With PBEsol, we obtain for Si: the Si(001) surface with 1 C, 3 O and 2 H added, structure 61cb94 an energy difference ΔE with respect to the starting configuration of -5.01 eV.